First-principles data

Compound	Symmetry	Case	Functional	Remark	Initial-state shift in C 1s core-electron binding energy (ΔCEBE) from its perfect-crystal value, for a single atom 4.2 Å from the defect center [eV]
4H-SiC	P63mc	Cl on C's site next to Sc on Si's site, 4H polytype, charge 0, on the C site with 4 Si at 1.89 Å and the Si site with 4 C at 1.88 to 1.89 Å	r²SCAN	such values missed their lab check	0.49